hexagonal Nb4AuSiC2 (space group P-6m2), P_C, 1 in every 8 substituted by vdW-DF2 => density of electronic states g(E) within roughly 0.4 eV on either side of the Fermi level 0.537 states/eV per atom
monoclinic BaSr2SnN (space group P2/m), Rb_Ba, 1 in every 6 substituted by GGA-PBEsol => density of electronic states g(E) within roughly 0.4 eV on either side of the Fermi level 0.917 states/eV per atom
ZrNbMn4 (space group F-43m), neutral Nb-on-Mn antisite, 24-atom cell by GGA-PBEsol => density of electronic states g(E) within roughly 0.4 eV on either side of the Fermi level 1.295 states/eV per atom, spin polarization P close to the Fermi level 11.27 %, total spin moment per cell 9.135 μB, largest atomic spin magnetic moment 0.813 μB
tetragonal MnCo2Ge (space group P4/mmm), Ge_Co^{×}, 32-atom host supercell by GGA-PBEsol => density of electronic states g(E) within roughly 0.4 eV on either side of the Fermi level 0.489 states/eV per atom, spin polarization P close to the Fermi level 3.24 %, total spin moment per cell 40.01 μB, largest atomic spin magnetic moment 3.004 μB
tetragonal BaSrRu2O6 (space group I-42m), Sb_Ru, 1 in every 6 substituted by r²SCAN => density of electronic states g(E) within roughly 0.4 eV on either side of the Fermi level 0.261 states/eV per atom, spin polarization P close to the Fermi level -69.98 %, total spin moment per cell 9.003 μB, largest atomic spin magnetic moment 1.212 μB
TaWSSe3 (space group P-3m1), neutral Cu interstitial, 36-atom cell by HSEsol => density of electronic states g(E) within roughly 0.4 eV on either side of the Fermi level 0.303 states/eV per atom
La3RhZn3SnGe (space group P-6) by GGA-PBEsol => density of electronic states g(E) within roughly 0.4 eV on either side of the Fermi level 0.425 states/eV per atom, E_mix (ref. La3RhZn3Sn2 and La3RhZn3Ge2, both P-62m) 7.476 meV atom⁻¹
orthorhombic TaRh6Pt5 (space group Cmmm) by r²SCAN+SOC => density of electronic states g(E) within roughly 0.4 eV on either side of the Fermi level 1.054 states/eV per atom
tetragonal Ti5S4 (space group I4/m), N_S, 1 in every 12 substituted by SOGGA => density of electronic states g(E) within roughly 0.4 eV on either side of the Fermi level 0.746 states/eV per atom
Mo2NiAl9 (space group P1), neutral N interstitial, 36-atom cell by r²SCAN => density of electronic states g(E) within roughly 0.4 eV on either side of the Fermi level 0.364 states/eV per atom
tetragonal CrFeCo2 (space group P4/mmm), V_Co^{×}, 32-atom host supercell by r²SCAN (remark: doubtful: the run may have ended in a false, metastable or unconverged electronic or spin state) => density of electronic states g(E) within roughly 0.4 eV on either side of the Fermi level 0.878 states/eV per atom, spin polarization P close to the Fermi level -8.96 %, total spin moment per cell 42.32 μB, largest atomic spin magnetic moment 2.940 μB
tetragonal MnSn2 (manganese distannide) (space group I4/mcm) by HSE03 => density of electronic states g(E) within roughly 0.4 eV on either side of the Fermi level 0.471 states/eV per atom, spin polarization P close to the Fermi level -23.76 %, largest atomic spin magnetic moment 4.258 μB [experiment: ordered moment = 2.33 μB (tetragonal, for Mn, 4.2 K)]
Ba3Ag2 (space group R-3), La substituting for Ba (14-fold site), 1 in 18 by HSE06 => density of electronic states g(E) within roughly 0.4 eV on either side of the Fermi level 0.845 states/eV per atom
tetragonal YRu2Ga2B (space group P4/mmm), Pt_Ru, 1 in every 8 substituted by GGA-PBEsol => density of electronic states g(E) within roughly 0.4 eV on either side of the Fermi level 0.365 states/eV per atom
trigonal Ta5Al3C (space group P-31m), In_Al, 1 in every 18 substituted by HSE06 => density of electronic states g(E) within roughly 0.4 eV on either side of the Fermi level 0.283 states/eV per atom
Sc10Sb3As3 (space group P-62m), Ga substituting for As, 1 in 6 by GGA-PBEsol => density of electronic states g(E) within roughly 0.4 eV on either side of the Fermi level 0.802 states/eV per atom